{"formula": "AlN(0001), with NH2 on three in four of the top Al atoms and NH3 on the rest, carrying the product of Mo(PhEt)2 → Mo(PhEt)* + PhEt", "case": "reaction Mo(PhEt)* + H2 → MoH(PhEt·H)*, 1.00 nm² of surface per supercell", "xc": "r2SCAN+rVV10", "remark": "its electronic state is in doubt; the path runs on past a lower product; the polar slab has an unscreened field; the precursor's own reaction is doubtful; the reference surface relaxed to a lower form", "interatomic distance across the newly formed H–C bond in the relaxed product [Å]": 1.29, "interatomic distance across the newly formed Mo–H bond in the relaxed product [Å]": 1.75}
{"formula": "(2×2) oxygen-covered Ru(0001) surface (¼ ML in threefold hcp sites)", "case": "reaction Ru(EtCp)2 → C14H17Ru* + H* (by C-H scission, with the H going to the surface's O; Ru(EtCp)2 = bis(ethylcyclopentadienyl)ruthenium) at a full inhibitor layer of aniline (bound by aniline → C6H6N* + ½ H2; 4.0 per nm²), 1.76 nm² of surface per supercell", "xc": "r2SCAN+rVV10", "remark": "the inhibitors move aside, over an unknown barrier", "d(H–O) of the reacting pair at the TS [Å]": 1.22, "d(C–H) of the reacting pair at the TS [Å]": 1.43, "d(C–Ru) of the reacting pair at the TS [Å]": 2.51}
{"formula": "W(110), with half a layer of O in threefold hollows (2×1)", "case": "HfCl4 adsorbed on a full inhibitor layer of butanethiol (bound by BuSH → C4H9S* + ½ H2; 5.3 per nm²), less one molecule per cell,, 1.70 nm² cell", "xc": "transition-state theory on r2SCAN+rVV10", "remark": "not checked against measurements; the adsorbed precursor has a lower state, perhaps behind a barrier; the reference layer relaxed to a lower form; with estimated vibrations", "k_B T² d ln k_des/dT for molecular desorption at 250 °C [eV]": 0.40, "log10 of the pre-exponential for desorption of the adsorbed molecule without reaction, in s⁻¹, at 250 °C": 16.5, "150 °C rate constant for desorption as the intact molecule, as log10(k/s⁻¹)": 11.7, "250 °C rate constant for desorption as the intact molecule, as log10(k/s⁻¹)": 12.6}
{"formula": "bare TiN(100)", "case": "reaction Mo(cht)(CO)3 → C10H7MoO3* + H* (by C-H scission, on the surface's metal atoms; Mo(cht)(CO)3 = tricarbonyl(cycloheptatriene)molybdenum) at a full inhibitor layer of 3-hexyne (bound by hexyne → C6H9* + ½ H2; 2.8 per nm²), 1.78 nm² cell", "xc": "optB88-vdW//r2SCAN+rVV10", "remark": "not checked against measurements; a product has no bond to the surface, and might desorb", "final-state energy with products adsorbed, relative to reactants at infinite separation [eV]": 0.36}
{"formula": "clean (111) surface of copper", "case": "reaction Cu(hfac)2 → Cu(hfac)* + hfac* (Cu(hfac)2 = bis(hexafluoroacetylacetonato)copper) at a full inhibitor layer of aniline (bound by aniline → C6H6N* + ½ H2; 5.4 per nm²), less one molecule per cell,, 1.48 nm² periodic slab, gas held at 10 Pa", "xc": "transition-state theory on r2SCAN+rVV10", "remark": "not checked against measurements; a lower path may exist; crowded by its periodic images; from a constrained structure, not a true saddle; other bonds change too; the final products' energy is unknown; with estimated vibrations", "base-10 logarithm of the per-site net rate in s⁻¹ at 150 °C, assuming no competing reactions": -52.5, "base-10 logarithm of the per-site net rate in s⁻¹ at 250 °C, assuming no competing reactions": -42.6, "base-10 logarithm of the per-site net rate in s⁻¹ at 350 °C, assuming no competing reactions": -35.9}
{"formula": "dried a-SiO2 substrate with strained Si exposed at the surface and free OH at 1.4 groups/nm²", "case": "reaction Ru(tmm)(CO)3 → Ru(tmm)(CO)2* + CO (Ru(tmm)(CO)3 = tricarbonyl(trimethylenemethane)ruthenium) at a full inhibitor layer of butanethiol (bound by BuSH → C4H9S* + H*; 0.7 per nm²), 1.45 nm² of surface per supercell", "xc": "rev-vdW-DF2//r2SCAN+rVV10", "remark": "not checked against measurements; one patch of a glass that a learned potential made; the slab has a lower form", "final-state energy with products adsorbed, relative to reactants at infinite separation [eV]": 0.97, "overall reaction energy, separated reactants to separated products [eV]": 1.15}
{"formula": "disordered RuO2 layer on Ru(0001), with 3.8 OH per nm² (a model of ruthenium's native oxide)", "case": "reaction HfCp2Cl2 → Hf(C5H5)Cl2* + C5H5* (with further changes of bonds; HfCp2Cl2 = dichlorobis(cyclopentadienyl)hafnium), 1.57 nm² cell", "xc": "rev-vdW-DF2//r2SCAN+rVV10", "remark": "r2SCAN+rVV10 missed its lab check on barriers; a lower path may exist; its electronic state is in doubt; one patch of a glass that a learned potential made; other bonds change too", "energy of the transition state with respect to the separated reactants [eV]": -0.19}
{"formula": "model of the native oxide film on cobalt, wurtzite CoO(0001) with bridging OH at a surface density of 5.7 nm⁻²", "case": "tetrakis(dimethylamido)hafnium adsorbed on a full inhibitor layer of ethanol (bound by EtOH + OH* → C2H5O* + H2O; 5.7 per nm²), 1.40 nm² periodic slab, gas held at 10 Pa", "xc": "transition-state theory on r2SCAN+rVV10", "remark": "not checked against measurements; with estimated vibrations", "lg θ_eq for molecular adsorption at 250 °C, with no reactions considered": -9.7}